Computed values

| Crystal | Space group | Case | Method | Remark | E_surf [J m⁻²] |
|---|---|---|---|---|---|
| Na2O2Zn(001) surface | P21/c | - | r2SCAN meta-GGA | - | 0.76 |
| Fe8In2Sn(40-3) surface | C2/m | - | r2SCAN meta-GGA | - | 1.51 |
| Al2S5Zn2(001) surface | C2 | - | r2SCAN meta-GGA | - | 0.52 |
| Ge2La3O14SbZn3(2-1-11) surface | P3 | - | r2SCAN meta-GGA | - | 1.05 |
| As2GeS6(10-14) surface | R3 | - | r2SCAN+rVV10 | - | 0.25 |
| Cu4Sr3Zn4(107) surface | Immm | - | r2SCAN meta-GGA | - | 0.76 |
| Mn3CrSe6 | R-3 | (11-23) surface | r2SCAN meta-GGA | perhaps lowered by a distortion | 0.41 |
| Fe3NbNi12(100) surface | Im-3m | - | r2SCAN meta-GGA | - | 2.56 |
| GaN2Sc(010) surface | Pmc21 | - | r2SCAN meta-GGA | - | 1.64 |
| In3Ni2Sc3(21-30) surface | P-62m | NSP calculation | r2SCAN meta-GGA | - | 1.39 |
| La2O7Pd2(111) surface | Fd-3m | - | r2SCAN+rVV10 | may be polar | 1.38 |
| SnTe2 | P-3m1 | (01-11) surface | r2SCAN+rVV10 | - | 0.34 |
| HfZr | P-6m2 | (10-12) surface | r2SCAN meta-GGA | - | 1.95 |
| BaHfO9Si3(10-12) surface | P-6c2 | - | r2SCAN meta-GGA | - | 1.42 |
| lanthanum oxytelluride (La2O2Te) | I4/mmm | (102) surface plane | r2SCAN+rVV10 | - | 0.94 |
| hexagonal Sb2Te(0001) surface | - | - | r2SCAN+rVV10 | - | 0.21 |